First-principles data

At the r2SCAN level, hexagonal Ti4VN5 (P63/mmc, hexagonal) shows a total magnetic moment per atom of 0.00 Bohr magnetons per atom. At the r2SCAN level, Rh2FeGa (P4/mmm) shows a total magnetic moment per atom of 0.00 Bohr magnetons per atom. According to r²SCAN+U, CoAl2O4 (Fd-3m) has a total magnetic moment per atom of 0.00 Bohr magnetons per atom. According to PBEsol, cubic PtCuAl2 (Fm-3m, cubic) has a total magnetic moment per atom of 0.00 Bohr magnetons per atom.